{"compound": "hcp Ru", "system": "at a pressure of 7.5 GPa", "method": "LDA", "calculated band gap Eg [eV]": 0.00, "expt.": "Ru (hexagonal, P63/mmc) at ambient pressure: band gap 0 eV (a metal, no gap)"}
{"compound": "tetragonal Hf2SiN4", "space_group": "No. 122", "system": "under biaxial strain of -2.4% in the (001) plane", "method": "PBE", "calculated band gap Eg [eV]": 1.48}
{"compound": "AgCu5Sn2", "space_group": "Amm2", "method": "PBEsol", "calculated band gap Eg [eV]": 0.00}
{"compound": "cubic perovskite CaZrO3", "method": "HSE06@PBE", "calculated band gap Eg [eV]": 5.20}
{"compound": "monoclinic SnGeSTe", "space_group": "No. 8", "system": "uniaxially strained by -3% along [010], zero transverse strain", "method": "PBE0@PBE", "calculated band gap Eg [eV]": 1.01}
{"compound": "trigonal GaAlNP", "space_group": "No. 156", "system": "under biaxial strain of +1.6% in the (0001) plane", "method": "revPBE", "calculated band gap Eg [eV]": 0.00}
{"compound": "grattarolaite (Fe3PO7)", "system": "under biaxial strain of +2.4% in the (0001) plane", "method": "PBE", "remark": "not the ground state; doubtful", "calculated band gap Eg [eV]": 0.42}
{"compound": "LuNbP2I2", "space_group": "Pm", "system": "+4.5% biaxial strain in the (100) plane, other dimensions held", "method": "HSE06@PBE", "calculated band gap Eg [eV]": 1.78}